Calculated properties

Compound  System  Method  Remark  Rigid-band Fermi level above the CBM of the pristine host at the same electron density [eV]  Rigid-band density of states at the Fermi level of the undoped host at the same electron concentration [per eV per cm³]
crystalline InGaZnO4 (R3m) containing 7.7×10²⁰ cm⁻³ of substitutional Hf on 6.25% of the Zn positions  ordered uncharged dopants in a crystal with separate gallium and zinc layers, r2SCAN-optimized lattice of the undoped material, spin-orbit effects ignored  TASK on r²SCAN geometries  not checked against measurements  1.326  2.2e+21